Calculated properties

At the r2SCAN meta-GGA level, intermetallic La3RuAl (Fmmm, #69) shows a density of 6.678 g/cm^3, a mean nearest-neighbor separation of 2.936 Å, a cell parameter a of 6.840 Å, a unit-cell parameter b of 9.700 Å, a c lattice constant of 16.33 Å and a mean first-shell distance at the Al site of 2.571 Å.
According to r2SCAN meta-GGA, the barium calcium ruthenium selenide Ba3CaRu2Se9 (P-3m1, #164) has a density of 5.605 g/cm^3, a mean nearest-neighbor separation of 2.695 Å, a cell parameter a of 7.349 Å, a c lattice constant of 8.646 Å and a mean first-shell distance at the Se site of 2.458 Å.
At the r2SCAN meta-GGA level, the lanthanum lutetium arsenide La5LuAs6 (C2/m, #12) shows a density of 6.378 g/cm^3, a mean nearest-neighbor separation of 3.007 Å, a cell parameter a of 7.493 Å, a unit-cell parameter b of 12.98 Å, a c lattice constant of 7.493 Å and a β (conventional cell) of 109.5 °.
At the GGA-PBEsol level, the sodium silver indium selenide NaAgIn2Se4 (Aem2, #39) shows a density of 4.851 g/cm^3, a mean nearest-neighbor separation of 2.587 Å, a cell parameter a of 8.873 Å, a unit-cell parameter b of 8.613 Å and a c lattice constant of 12.12 Å.
According to r2SCAN+D3(BJ), ZrNAt (Pmmn) has a density of 6.890 g/cm^3, a mean nearest-neighbor separation of 2.451 Å, a cell parameter a of 3.799 Å, a unit-cell parameter b of 4.110 Å, a c lattice constant of 9.732 Å and a mean Zr-site bond distance (CN = 4) of 2.160 Å.
According to r2SCAN meta-GGA, intermetallic MgLaYAl (P4_2/mmc, #131) has a density of 4.255 g/cm^3 and a mean nearest-neighbor separation of 3.283 Å.
According to GGA-PBEsol, Hf2Li4Se5S (Pm, #6) has a density of 5.737 g/cm^3, a mean nearest-neighbor separation of 2.594 Å, a cell parameter a of 6.679 Å, a unit-cell parameter b of 3.765 Å, a c lattice constant of 9.347 Å and a β (conventional cell) of 91.40 °.
According to r2SCAN meta-GGA, La4PTe3 (I4/mmm, #139) has a density of 6.145 g/cm^3, a mean nearest-neighbor separation of 3.096 Å, a cell parameter a of 6.397 Å, a c lattice constant of 12.80 Å and a min. NN distance for La of 2.924 Å.
At the GGA-PBEsol level, intermetallic Sr2CoPd3Al4 (P-4m2, #115) shows a density of 5.759 g/cm^3, a mean nearest-neighbor separation of 2.649 Å, a cell parameter a of 4.334 Å, a c lattice constant of 10.15 Å and a mean first-shell distance at the Al site of 2.509 Å.
According to GGA-PBEsol, intermetallic FePt6Zn (P4/mmm, #123) has a density of 18.60 g/cm^3, a mean nearest-neighbor separation of 2.716 Å, a cell parameter a of 3.867 Å, a c lattice constant of 7.712 Å and a mean Pt-site bond distance (CN = 12) of 2.732 Å.
At the r2SCAN meta-GGA level, the indium sulfide In3S4 (C2/m, #12) shows a density of 4.919 g/cm^3, a mean nearest-neighbor separation of 2.633 Å, a cell parameter a of 12.81 Å, a unit-cell parameter b of 3.827 Å, a c lattice constant of 6.607 Å and a β (conventional cell) of 99.93 °.
At the r2SCAN meta-GGA level, intermetallic Nb8Ta (I4/mmm, #139) shows a density of 9.471 g/cm^3, a mean nearest-neighbor separation of 2.854 Å, a cell parameter a of 9.908 Å, a c lattice constant of 3.302 Å and a mean Nb-site bond distance (CN = 14) of 3.049 Å.
According to r2SCAN meta-GGA, Cr5Mo2 (I4/mmm) has a density of 8.519 g/cm^3, a mean nearest-neighbor separation of 2.508 Å, a cell parameter a of 2.917 Å, a c lattice constant of 20.70 Å and a mean Mo-site bond distance (CN = 13) of 2.745 Å.
At the GGA-PBEsol level, the indium lead antimonide InPbSb (Cm, #8) shows a density of 8.597 g/cm^3, a mean nearest-neighbor separation of 3.024 Å, a cell parameter a of 6.680 Å, a unit-cell parameter b of 6.068 Å, a c lattice constant of 8.688 Å and a β (conventional cell) of 103.2 °.
According to r2SCAN meta-GGA, intermetallic Ir3Pt9Al4 (Amm2, #38) has a density of 17.37 g/cm^3, a mean nearest-neighbor separation of 2.601 Å, a cell parameter a of 7.848 Å, a unit-cell parameter b of 7.688 Å, a c lattice constant of 7.732 Å and a mean first-shell distance at the Ir site of 2.753 Å.
At the HSE06 hybrid DFT level, AuYOTe (Cmme, #67) shows a density of 8.543 g/cm^3, a mean nearest-neighbor separation of 2.473 Å, a cell parameter a of 5.690 Å, a unit-cell parameter b of 5.714 Å, a c lattice constant of 10.27 Å and a mean Te-site bond distance (CN = 2) of 2.674 Å.
According to HSE06 hybrid DFT, MgCdHg2Se4 (P3m1) (P3m1 order with 10% unlike pairs) has a density of 6.190 g/cm^3, a mean nearest-neighbor separation of 2.638 Å, a cell parameter a of 4.334 Å and a c lattice constant of 28.16 Å.
At the r2SCAN meta-GGA level, AlB4NP4 (R3m, #160) (at 5 GPa) shows a density of 2.982 g/cm^3, a mean nearest-neighbor separation of 1.884 Å, a smallest first-neighbour distance of phosphorus of 1.924 Å, a d_max from P to its first coordination shell of 1.950 Å and a volumetric change of -3.370 %.
According to r2SCAN+rVV10, PtGe6Se3Te4 (R3m) has a density of 6.687 g/cm^3, a mean nearest-neighbor separation of 2.709 Å, a cell parameter a of 4.024 Å, a c lattice constant of 73.21 Å and a mean Pt-site bond distance (CN = 6) of 2.783 Å.
According to r2SCAN meta-GGA, Ta2W3Al2 (R-3m) has a density of 14.15 g/cm^3, a mean nearest-neighbor separation of 2.682 Å, a cell parameter a of 4.537 Å, a c lattice constant of 19.11 Å and a mean Al-site bond distance (CN = 8) of 2.768 Å.
At the r2SCAN meta-GGA level, the barium calcium titanium oxide BaCaTi2O6 (Cm, #8) shows a density of 5.004 g/cm^3, a mean nearest-neighbor separation of 2.039 Å, a cell parameter a of 5.617 Å, a unit-cell parameter b of 5.578 Å, a c lattice constant of 7.819 Å and a β (conventional cell) of 90.01 °.
At the r2SCAN meta-GGA level, NaYbF3 (Pm-3m) shows a density of 5.308 g/cm^3, a mean nearest-neighbor separation of 2.325 Å, a cell parameter a of 4.294 Å and a mean Na-site bond distance (CN = 12) of 3.036 Å.
At the r2SCAN+D3(BJ) level, P8Se11O (P1, #1) shows a density of 3.850 g/cm^3, a mean nearest-neighbor separation of 2.190 Å, a cell parameter a of 4.439 Å, a unit-cell parameter b of 9.852 Å, a c lattice constant of 11.18 Å and a mean O-site bond distance (CN = 2) of 1.661 Å.
According to HSE06 hybrid DFT, Pb2MgSnS4 (R-3m) has a density of 5.981 g/cm^3, a mean nearest-neighbor separation of 2.836 Å, a cell parameter a of 4.046 Å, a c lattice constant of 40.29 Å and a mean Mg-site bond distance (CN = 6) of 2.708 Å.